amorphous InZnO_x (In/Zn = 5/1), O atom (neighbours In at 2.11 Å (which has 6 O), In at 2.11 Å (5 O), In at 2.22 Å (5 O), In at 2.46 Å (6 O)), pristine, quenched model 4, 1 eV broadening, energies calibrated against the measured ZnO peak by LAK with a full core hole on r2SCAN geometries (remark: such values missed their lab check; a learned potential made the glass) -> O K-edge absorption threshold (taken at a cross-section of 0.25 Mb) 531.32 eV, E_centroid (O K-edge XAS, 528–548 eV) 538.01 eV, 1st peak energy in O K-XANES (of 3 peaks) 532.7 eV, O K-edge NEXAFS peak energy (2nd peak out of 3) 540.1 eV, energy of the 3rd of 3 absorption maxima at the oxygen K edge 545.7 eV
wurtzite BeO (space group P63mc), Cu migration by the interstitial mechanism, path: the lowest for long-range travel within one plane, charge 0 by HSE06 hybrid DFT (remark: a rival form or path lies close; the supercell may bias an open shell's anisotropy; not checked against measurements) -> strain derivative of the migration barrier for biaxial strain in the (001) plane (tensile positive) 45 meV/%, lowest (signed) strain coefficient of the migration energy among orientations, under uniaxial tension along [100] 15 meV/%, maximum strain derivative of the migration barrier over orientations, uniaxial stress along [100] (tensile strain positive) 18 meV/%
clean GaAs(110) surface, etch step (*As)2(*AsCl)GaCl → the surface without it + GaCl(g) (GaCl leaving; once the site has reacted with 1 Cl2), simulation cell of 1.35 nm² by r2SCAN+rVV10 (remark: its k-points omit Γ, so the gap may be too wide) -> pre-reaction highest occupied energy level of the slab with respect to vacuum -5.94 eV, slab LUMO energy vs. vacuum before the reaction step -4.24 eV, highest occupied energy level of the slab relative to vacuum after the reaction step and removal of any gaseous product -5.66 eV, E_LUMO − E_vac of the slab (after the step, any gaseous product desorbed) -4.27 eV
reaction Co(iPr-amd)2* → Co(CH3CH(CH3)NC(CH3)NC(CH3)CH3)(iPr-amd)* + H* on Co/Si-terminated CoSi(100) precovered with 20.5 Co per nm², 1.56 nm² cell, iPr-amd: N,N'-diisopropylacetamidinate by harmonic transition-state theory on rev-vdW-DF2 (remark: this method missed its lab check on clean surfaces' barriers; may be too fast, as any rise to the separated fragments isn't counted) -> log10 of the forward rate coefficient in s⁻¹ at 200 °C 6.5, log10 of the forward rate coefficient in s⁻¹ at 300 °C 7.6, log10 of the forward rate coefficient in s⁻¹ at 400 °C 8.4, log10 γ at 300 °C, γ = reaction probability per gas-surface collision 0.0
cubic AlSc (space group Pm-3m), He bound to the Sc vacancy, He coordinated by 8 Al and 6 Sc by r2SCAN meta-GGA -> shortest He-Al interatomic distance 2.72 Å, shortest He-Sc interatomic distance 3.45 Å, distance from He to the nearest ideal Sc lattice site (vacant) 0.00 Å
tetragonal MoSi2 (space group I4/mmm), diffusion of interstitial phosphorus, phosphorus kicking out lattice Si, top saddle of the three-dimensional diffusion network, P next to 2 Si and 4 Mo, host Si pushed off their sites by r2SCAN meta-GGA -> Bader charge on P -1.52 e, P Bader volume 15.7 Å^3
dried amorphous SiO2, with strained, exposed Si and 1.4 free OH per nm², C atom (bonded to H, 2 C and Ru; one of 9 alike) of intact adsorbed (benzene)(1,3-cyclohexadiene)ruthenium, coverage 0.69 per nm² by r2SCAN+rVV10 (remark: one small patch, and a learned potential made the glass; the surface is metastable, as it has a lower form) -> carbon–hydrogen bond length 1.08 Å, min. C-C bond distance 1.40 Å, max. C-C bond distance 1.43 Å, carbon–ruthenium bond length 2.24 Å, height h above the top non-H atom of the adsorbate-free slab 2.3 Å
reaction Ir(C2H4)2(acac)(g) + N2H4(g) → Ir(s) + 5/2 C2H4(g) + 2 HCN(g) + 2 CO(g) + 7/2 H2(g), acac: acetylacetonate by rev-vdW-DF2 (remark: this method missed its lab check, putting depositions too far uphill) -> reaction energy from total electronic energies 5.40 eV, reaction Gibbs energy at 200 °C with all gaseous species at partial pressures of 1 bar -1.35 eV, reaction Gibbs energy at 300 °C with all gaseous species at partial pressures of 1 bar -2.52 eV, reaction Gibbs energy at 400 °C with all gaseous species at partial pressures of 1 bar -3.68 eV
Al(CH3)Cl* → AlCl* + CH3* on aluminum-terminated D0₂₃-phase ZrAl3(110) by r2SCAN+rVV10//rev-vdW-DF2 (remark: this method puts whole depositions too far uphill) -> energy change of the surface reaction, each species adsorbed on its own 0.41 eV
monoclinic HfO2 (space group P2_1/c), defect pair of calcium at the hafnium position and a hydrogen interstitial defect, overall spin moment 0 μB when the defect charge is +1, 1 μB when it is 0, metastable arrangement when it is 0 by HSE06 hybrid DFT (remark: one charge is never the lowest (negative U); the host also self-traps holes; such energies were too low in their lab check) -> vertical photoionization energy for hole emission from charge state +1 5.48 eV
orthorhombic TiSi2 (space group Cmcm), tin diffusion by exchange with a vacancy, replacing silicon, paired with a silicon vacancy, axes a < c < b, rich limits from the pure elements or spontaneous vacancy formation, competing compounds not considered by RPBE on r2SCAN geometries (remark: the same calculation in r2SCAN missed its lab check; diffusion in real samples may be far faster) -> activation energy for diffusion including vacancy formation in the titanium-rich limit 0.48 eV, activation energy for diffusion including vacancy formation in the silicon-rich limit 1.17 eV
one bromine atom on suspended defect-free monolayer 1H-WS2 by r2SCAN+rVV10 (remark: bonds of the sheet break open; new bonds form within the sheet; the atom probably desorbs more easily than it passes) -> ZPVE correction to the penetration barrier from the adsorption site 0.02 eV
alpha-AlF3, argon interstitial defect by r2SCAN with HSE06 band edges (remark: a lower state may be missing; the carriers may be the host's own; a charge may not be stable; a further charge may be stable) -> highest stable defect charge state 1 e
C₅H₅N on bare Cu(110), undissociated, 0.93 molecules/nm² by r2SCAN+rVV10 -> closest bonding distance of adsorbate C to surface Cu 2.17 Å, closest bonding distance of adsorbate N to surface Cu 2.02 Å, largest C-C bond length change upon adsorption 0.044 Å, largest change in carbon-nitrogen bond length on adsorption 0.034 Å
the aqueous equilibrium [WO3(OH)]⁻ + C9H7NO ⇌ [WO2(C9H6NO)(OH)2]⁻, ligand, in any protonation state: 8-hydroxyquinolinate by r2SCAN-D4/SMD//B3LYP-D4 with no outer waters (remark: not checked against measurements, and ωB97M-V/SMD's mean absolute error on binding constants is 9.3 log units) -> log_10 K (25 °C) 3.9
Si3H8* → SiH3SiH2* + SiH3* on Si-terminated NbSi2(10-12) with 7.8 CH3 nm⁻² preadsorbed, in-plane cell area 1.53 nm² by RPBE//rev-vdW-DF2 (remark: the surface itself rearranges; the layer rearranges into a higher form than its reference, and a lower one may exist; the saddle has no imaginary mode on a rigid slab; may include a further rebuilding of the surface; further bonds break past the saddle) -> reverse activation barrier from the separately adsorbed products 1.39 eV